diffusion of sulfur along the Σ3 (111)[1-10] symmetrical tilt grain boundary in face-centered cubic iridium was studied in r2SCAN (remark: this method missed its lab check; the defect probably lies lower away from the boundary), where its E_seg relative to the most stable bulk Ir site (negative = bound) equals -0.21 eV.
Within r2SCAN ΔSCF, the (N(O)–La(Zr)) defect complex in monoclinic zirconium oxide (charge 0, on the O site with 4 Zr at 2.15 to 2.27 Å, atom: N with 1 O at 1.52 Å, 3 Zr at 2.11 to 2.38 Å and 1 La at 2.48 Å, part of the defect) (remark: such values missed their lab check) is found to have a N 1s binding energy minus that of nitrogen substituting for oxygen in charge state -1 of 2.95 eV, an initial-state term of ΔEB(N 1s) (reference: N on the O site, defect charge -1) of 2.57 eV and a final-state component of the N 1s CLS (vs. N_O with q = -1) of 0.38 eV.
a substrate-free Hf0.5Zr0.5O2 film 5 cation layers thick, cut parallel to the (111) plane of the non-polar Pbcn crystal (indexed on a 4.9 × 5.7 × 5.2 Å cell, Hf and Zr in alternate planes, with 2 × (O replaced by 2 F) on each face per 48 Å² cell) was studied in r2SCAN+rVV10 (remark: not checked against measurements), where its interlayer separation Δz between cation planes 1 and 2 (plane 1 on the higher-vacuum-level side) equals 3.057 Å, its interlayer separation Δz between cation planes 2 and 3 (plane 1 on the higher-vacuum-level side) equals 3.042 Å, its interlayer separation Δz between cation planes 3 and 4 (plane 1 on the higher-vacuum-level side) equals 3.041 Å and its interlayer separation Δz between cation planes 4 and 5 (plane 1 on the higher-vacuum-level side) equals 3.054 Å.
The band of the bend of OH bonded to two Zn (one mode per cell) at the reacting site before the step O-HfCl3* + H2O → O-HfCl2(OH)* + HCl (earlier: HfCl4 binds at O-H and loses Cl as HCl) on amorphous InGaZnO4 surface carrying 6.9 × 10¹⁴ OH/cm² (1.2 nm² cell) was studied in PBEsol (remark: not checked against measurements; one small patch, and a learned potential made the glass; other bonds also changed, which the equation doesn't show; rough, from few k-points), where its integrated IR absorption intensity per cell, summed over both in-plane polarisations equals 160 km/mol.
Al(CH3)3 on Al-precovered Ru(10-15) (5.9 Al/nm²) (1.35 nm² cell) was studied in r2SCAN+rVV10//rev-vdW-DF2 (remark: the same calculation in rev-vdW-DF2 missed its lab check on clean surfaces; an adsorbed state may be short-lived; it may split as it lands), where its adsorption energy ΔE_ads (exothermic negative) equals -2.26 eV.
the gas-phase protonolysis Ir(Me-amd)(CO)2 + HCOOH → Ir(HCOO)(CO)2 + HMe-amd (HMe-amd: N,N'-dimethylacetamidine, Me-amd: N,N'-dimethylacetamidinate) was studied in ωB97X-D3(BJ), where its d(Ir–O) of the new bond in the first product equals 2.12 Å, its Mayer bond order (MBO) of the newly formed Ir–O bond in the first product equals 0.88, its q_Ir (Hirshfeld, product 1) equals 0.12 e, its d(H–N) of the new bond in the second product equals 1.00 Å and its H-N Mayer BO (bond formed, product 2) equals 0.97.
Within PBEsol, the band of the Ga-H stretch of GaH bonded to three N (2 modes per cell) at the reacting site before the step H* + H* → H2(g) (at two neighbouring top atoms (Ga-H and Ga-H); with H on three top atoms in four) on H-covered Al0.25Ga0.75N(0001) (1.0 nm² cell) (remark: not checked against measurements) is found to have an out-of-plane IR intensity per cell of 39 km/mol.
Within r2SCAN, the (S(C)–P(Si)) defect complex in 4H-carborundum (in its lowest form at each charge) (remark: the pair may not be bound; not checked against measurements) is found to have a defect relaxation volume in charge state +2 at EF = E_VBM of 9.2 Å3, a relaxation volume at charge +2, Fermi level at the bottom of the conduction band of 9.9 Å3, a biaxial strain coefficient of the formation energy ((001) plane, tensile strain positive) in charge state +2, Fermi energy at the valence-band maximum of -329 meV/%, a strain derivative of the defect formation energy for uniaxial stress along [100] (tensile strain positive), charge state +2, EF at the VBM, minimum over defect orientations of -148 meV/% and a max. dE_f/dε over orientations (uniaxial stress ∥ [100], tensile ε > 0, q = +2, EF = E_VBM) of -100 meV/%.
Within r2SCAN+rVV10//rev-vdW-DF2, the reaction Cu(CF2C(O)CHC(CF3)O)(cod)* → Cu(cod)* + CF2C(O)CHC(CF3)O* on Al/Cu-terminated η2-CuAl(001) (axes b < c < a) (cod: 1,5-cyclooctadiene) (remark: the same calculation in rev-vdW-DF2 missed its lab check) is found to have a forward barrier Ea,fwd, referenced to the adsorbed reactant of 0.35 eV.
polar orthorhombic HfO2 (space group 29) with cation-site La at 6.25% and compensating O vacancies on 1.56% of the O sublattice ((001) film at -1% biaxial strain, one quasi-random Hf30La2O63 cell, uniform polarization reversal with the polar and spacer layers swapping roles) was studied in PBEsol (remark: not checked against measurements), where its ΔEsw (switching barrier) equals 69.3 meV per formula unit, its ΔE(reversed − initial), same dopant site occupancy equals 33.9 meV per formula unit and its Ps = ΔP/2 along the c axis equals 50.4 μC/cm2.
An ordered monolayer of the phosphonic acid C12H27O3P (R-PO(OH)2 → RPO3H* + H*, R = dodecyl, H* on a surface anion) on bare AlN(10-10) (2.59 molecules per nm², 2 per cell) was studied in rev-vdW-DF2 (remark: this kind of calculation missed its lab check; protons moved, so the layer isn't quite the equation's product), where its monolayer thickness d between the uppermost atoms of the uncoated substrate and of the molecules, neglecting H equals 9.8 Å.
Within r2SCAN+rVV10, polar orthorhombic (Pca21) Hf0.5Zr0.5O2 with C on 1.56% of the anion sites and compensating vacancies on 1.56% of the O sites (stress-free, one quasi-random Hf16Zr16CO62 cell) is found to have an average Bader charge of Hf of 2.72 e, an average Bader charge of Zr of 2.66 e, an average Bader charge of O of -1.36 e and an average Bader charge of C of -1.98 e.
Within PBEsol, the band of the Si-O stretch of OH bonded to Si (mixed with the motion of the slab's own bonds; the higher in wavenumber of 2 such; one mode per cell) at the reacting site before the step O-H* + O-Si(nPr)Cl2* → (O)2Si(nPr)Cl* + HCl (earlier: Si(nPr)Cl3 binds at O-H and loses Cl as HCl) on amorphous SiO2 surface carrying 4.1 × 10¹⁴ OH/cm² (1.5 nm² cell) (remark: not checked against measurements; one small patch, and a learned potential made the glass; rough, from few k-points) is found to have an integrated IR absorption intensity per cell, summed over both in-plane polarisations of 25 km/mol.
Within r2SCAN+rVV10, HNMe2 adsorbed on Si(111), with one OH on each top Si atom (coverage 0.87 per nm², intact) (remark: an idealized termination) is found to have a shortest hydrogen bond donated by surface O-H groups, H···N distance of 1.50 Å.
Within LAK on r2SCAN geometries, an O atom (bonded to 1 In and 3 Ga; 3.13 Å from the defect) at an O vacancy (charge 0; the missing O was bonded to 3 In and 1 Ga; nearest metals Ga at 1.8 Å, In at 2.0 Å, In at 2.0 Å, In at 2.8 Å and In at 3.6 Å) in In-Ga-O in the amorphous phase (In:Ga at. ratio 1:2) (remark: such values missed their lab check; a learned potential made the glass; the sign means little, as η is near 1) is found to have a ¹⁷O NMR quadrupolar coupling parameter C_Q of 3.75 MHz.
Within rev-vdW-DF2, the band of the bend of NH bonded to Ru and Si (mixed with the bend of NH bonded to two Si; rock of CH2 bonded to two C; the lower in wavenumber of 2 such; one mode per cell) at the reacting site after the step N-H* + Ru(EtCp)(dmpd) → N-Ru(EtCp)* + Hdmpd (dmpd = 2,4-dimethylpentadienyl) on β-Si3N4(0001) with 6.0 NH2 and 6.0 NH per nm² (1.5 nm² cell) (remark: not checked against measurements; the product may have lower forms) is found to have an out-of-plane IR intensity per cell of 1.0 km/mol.
A free-standing 1.32 nm diameter [100] nanowire of ScAl (Pm-3m) (24 atoms per repeat, as Al12Sc12) was studied in r2SCAN (remark: magnetic here, unlike the bulk, perhaps spuriously), where its N(EF) equals 0.532 states/(eV atom).
A random distribution of Ta on the Al sublattice of nickel monoaluminide (NiAl) (No. 221) (2.8 per 100 lattice sites, or 6% of the Al sites, begun with parallel moments) was studied in LDA on PBEsol geometries, where its N(EF) equals 0.39 states/(eV atom).
An O atom (bonded to 3 Ga; 3.03 Å from the defect) at interstitial H (charge -1; as a hydroxyl; nearest metals Ga at 2.4 Å, Ga at 2.5 Å, Ga at 2.6 Å, Ga at 3.1 Å and Ga at 3.2 Å) in Ga-Zn-O in the amorphous phase (Ga:Zn at. ratio 5:1) was studied in r2SCAN (remark: not checked against measurements; a learned potential made the glass; metals trap two of the electrons; includes a lasting rearrangement of the glass; without the cell's charged background, about 0.2 eV higher per unit of positive charge; with the core hole its sign may differ), where its ΔEB(O 1s, initial state) with respect to the pristine-film O average equals 0.10 eV and its initial-state ΔBE(O 1s) vs. the same atom without the defect equals 0.20 eV.
the reaction Cu(dmap)2(g) + 2 Al(CH3)3(g) → Cu(s) + 2 Al(dmap)(CH3)2(g) + 2 CH3(g) (dmap: 1-dimethylamino-2-propoxide) was studied in ωB97M(2) with measured sublimation enthalpies (remark: the same calculation in ωB97M-V missed its lab check), where its reaction enthalpy at 298 K equals -1.30 eV.
The reaction 1/2 I2(g) → I(surface) on niobium (110) surface, bare before adsorption, with 3.3 × 10¹⁴ I atoms/cm² adsorbed (0.92 nm² cell) was studied in rev-vdW-DF2//r2SCAN+rVV10 (remark: r2SCAN+rVV10 missed its lab check), where its average ΔE of reaction over the coverage range from zero to the present coverage equals -2.92 eV and its mean ΔE_rxn from 1.1 nm⁻² up to this coverage equals -2.91 eV.
A Ga atom (bonded to 4 O; 3.82 Å from the defect) at an O vacancy holding one H (charge +1; as H on metal; the missing O was bonded to 1 Ga and 3 Zn; nearest metals Zn at 1.9 Å, Ga at 2.0 Å, Zn at 2.0 Å, Zn at 2.4 Å and Zn at 3.1 Å) in Ga-Zn-O in the amorphous phase (Ga:Zn at. ratio 1:5) was studied in r2SCAN (remark: such values missed their lab check; a learned potential made the glass), where its ⁷¹Ga quadrupole coupling C_Q (eQV_zz/h) equals 18.6 MHz and its η (EFG) equals 0.43.
Bi(Zn) in ordered ZnSe0.25S0.75 (No. 215) (an ordered alloy) was studied in r2SCAN, where its minimum Bi–S interatomic distance in charge state 0 equals 2.67 Å, its off-center displacement of Bi (charge state 0) equals 0.61 Å, its minimum Bi–S interatomic distance in charge state -1 equals 2.71 Å and its off-center displacement of Bi (charge state -1) equals 0.73 Å.
Within r2SCAN with a full core hole, an O atom (neighbours Ga at 1.86 Å (which has 3 O), Zn at 1.96 Å (4 O), Zn at 2.02 Å (5 O), Zn at 2.03 Å (5 O); 2.9 Å from the defect) at an O vacancy (charge 0; the missing O was bonded to 1 In, 1 Ga and 2 Zn; nearest metals Ga at 1.4 Å, Zn at 1.6 Å, Zn at 1.7 Å, In at 2.7 Å and Zn at 3.3 Å) in amorphous In-Ga-Zn oxide (In:Ga:Zn = 5:1:6) (remark: such values missed their lab check; a learned potential made the glass) is found to have a chemical shift of the O K absorption edge onset vs. the same atom with the defect absent of -0.49 eV and a shift of the intensity-weighted mean energy of the O K-edge absorption vs. the same atom with the defect absent of 0.12 eV.